Computed values

1. 4H-SiC, Be–N complex (Be_{Si}–N_{C}), 4H polytype, charge 0, spin 1/2, on the hexagonal site of C and the hexagonal site of Si, about Cs symmetry, nucleus: Be with 2 C at 1.81 to 1.82 Å and 1 N at 1.89 Å, part of the defect, 2.22 Å from the atom with the most spin: r2SCAN on HSE06 geometries (remark: the sign means little, as η is near 1) ⁹Be quadrupole coupling constant 1.25 MHz